DFT results

formula	system	theory	remark	result
the aqueous cleavage of the Si-N bond of Si(SiH3)2(NH2)-NHSiH3 (a cluster model of silicon-rich nitride) by water (helped by H3PO4)	3 further explicit waters, etchant at 1 mol/L, associative path	LC-ωPBE-D3(BJ)/SMD//B3LYP-D4	this method missed its lab check; in ωB97M-V/SMD it lies below a neighboring minimum, so is no barrier from that side	Gibbs energy of the fourth transition state relative to the separated reactants (H transfer, 25 °C) -11.2 kJ/mol
OH⁻ attack on the Si-B bond of the SiF3-BH3⁻ cluster, a model of B-doped Si, in water	3 additional explicit water molecules, 1 M etchant, associative mechanism	PBE0-D3(BJ)/SMD//B3LYP-D4	this method missed its lab check; in ωB97M-V/SMD it lies below a neighboring minimum, so is no barrier from that side; continuum solvation is poor at so high a charge	Gibbs energy of the fourth transition state relative to the separated reactants (Si-B breaks, 25 °C) 13.9 kJ/mol
the aqueous cleavage of the Si-N bond of SiF3-NHSi(CH3)3 (a cluster model of SiCN) by water	3 further explicit waters, in pure water, associative path	r²SCAN-D4/SMD//B3LYP-D4	this method missed its lab check; no saddle was found, so a constrained structure stands in for it	Gibbs energy of the fourth transition state relative to the separated reactants (Si-N breaks, 25 °C) -1.7 kJ/mol
Si-Si bond cleavage in SiF3-SiH(SiH3)2 (a cluster model of silicon) by F⁻ in aqueous solution	3 additional explicit water molecules, 1 M etchant, associative mechanism	ωB97M-V/SMD//B3LYP-D4	this method missed its lab check; in ωB97M-V/SMD it lies below a neighboring minimum, so is no barrier from that side	Gibbs energy of the fourth transition state relative to the separated reactants (2 H transfers, 25 °C) 4.6 kJ/mol